Computed values

| Compound | Symmetry | System | Method | ε∞ (AMSET input) |
|---|---|---|---|---|
| orthorhombic ordered SnTe0.2S0.8 | Cmc21 | temperature: 600, bands: hse06, carriers: holes, doping: 19 | perturbation theory (r2SCAN) | 13.1 |
| orthorhombic AgBSe2 | Pna21 | temperature: 900, bands: hse06, carriers: electrons, doping: 19 | perturbation theory (r2SCAN) | 8.0 |
| monoclinic In3S2 | C2/m | temperature: 900, bands: hse06, carriers: holes, doping: 19 | perturbation theory (r2SCAN) | 9.2 |
| tetragonal Au2CuSe4Ta | P-42m | temperature: 600, bands: hse06, carriers: electrons, doping: 19 | perturbation theory (r2SCAN) | 7.2 |
| tetragonal HfO4Sn2 | P42/mbc | temperature: 900, bands: hse06, carriers: holes, doping: 19 | perturbation theory (r2SCAN) | 4.9 |
| monoclinic GeSbTe4Y | P21/m | - | perturbation theory (r2SCAN) | 13.8 |
| tetragonal Ag2AlBO4 | I-4 | - | perturbation theory (r2SCAN) | 4.2 |
| trigonal N3RbZr2 | P-3m1 | temperature: 300, bands: hse06, carriers: electrons, doping: 19 | perturbation theory (r2SCAN) | 7.1 |
| 6H-GaP | P63mc | temperature: 300, bands: hse06, carriers: holes, doping: 19 | perturbation theory (r2SCAN) | 9.3 |
| tetragonal Bi2OSe2 | P4/nmm | temperature: 600, bands: hse06, carriers: electrons, doping: 19 | perturbation theory (r2SCAN) | 16.6 |
| HgTe6 | C2 | temperature: 300, bands: hse06, carriers: electrons, doping: 19 | perturbation theory (r2SCAN) | 25.4 |
| tetragonal B2CS | I-42d | - | perturbation theory (r2SCAN) | 7.4 |
| rhombohedral Bi2Mg7Si2 | R-3m | temperature: 900, bands: hse06, carriers: holes, doping: 19 | perturbation theory (r2SCAN) | 13.9 |
| orthorhombic InSe | Pnnm | temperature: 600, bands: hse06, carriers: electrons, doping: 19 | perturbation theory (r2SCAN) | 10.7 |
| cubic Au3Ge5P6 | I-43m | temperature: 900, bands: hse06, carriers: electrons, doping: 19 | perturbation theory (r2SCAN) | 20.6 |
| orthorhombic ordered Cd0.5Zn0.5Sb | P212121 | temperature: 300, bands: hse06, carriers: electrons, doping: 19 | perturbation theory (r2SCAN) | 22.1 |
| tetragonal AuBeCuSiTe4 | I-4 | temperature: 600, bands: hse06, carriers: electrons, doping: 19 | perturbation theory (r2SCAN) | 11.6 |
| tetragonal Ag2BGaO4 | I-4 | - | perturbation theory (r2SCAN) | 4.5 |
| tetragonal As4GeSiZn2 | I-4 | temperature: 300, bands: hse06, carriers: electrons, doping: 19 | perturbation theory (r2SCAN) | 12.1 |
| BaCaSn | Pnma | temperature: 600, bands: hse06, carriers: electrons, doping: 19 | perturbation theory (r2SCAN) | 14.2 |
| orthorhombic ordered Mg0.75Cd0.25Sb2 | C222 | temperature: 600, bands: hse06, carriers: holes, doping: 19 | perturbation theory (r2SCAN) | 14.4 |
| orthorhombic ordered PbTe0.5S0.5 | Pmn21 | temperature: 900, bands: hse06, carriers: holes, doping: 19 | perturbation theory (r2SCAN) | 16.8 |